Calculated properties

the gas-phase oxidative addition RuCl2(CO)2 + CH4 → RuH(CH3)Cl2(CO)2 by ωB97X-D3(BJ) -> entropy of the singlet transition state for step 1 of 2 relative to the separated reactants at 298 K and 1 bar -98.4 J/(mol K), ΔZPVE (TS minus isolated reactants, singlet PES, step 1 of 2) 2.3 kJ mol⁻¹